Computed values

[mTASK] SnSrLa2O6 (No. 148): mean electron mass = 0.85 m_e
[r2SCAN] In6Ir (No. 123), +3% (110) biaxial strain, out-of-plane dimension fixed (remark: doubtful: two programs disagree under PBEsol): energy relative to the unstrained cell = 14.50 meV/atom
[PBEsol] Pt3YB (No. 99): energy of formation = -0.93 eV/atom
[PBEsol+DMFT] Ta2WNbC2 (Pm): largest lasting moment of a d shell in the paramagnet = 0.000 μB, largest instantaneous moment of a d shell = 1.682 μB, mass enhancement of the quasiparticles = 1.020
[optB86b-vdW] AlB2-type TiB2 (P6/mmm): lowest optical phonon at the zone centre (negative if imaginary) = 514.0 cm⁻¹
[HSE06] ZnTeO4 (No. 13), +1.2% (010) biaxial strain: lowest optical phonon at the zone centre (negative if imaginary) = 102.9 cm⁻¹
[LDA] TeAsCl (No. 186), +2.4% strain along the [1-100] axis, no transverse cell relaxation: calculated smallest direct gap = 1.130 eV
[SCAN+rVV10] HgO (No. 160), cell parameters taken from CdO: density of states within about 0.2 eV of the Fermi level = 0.089 states/eV per atom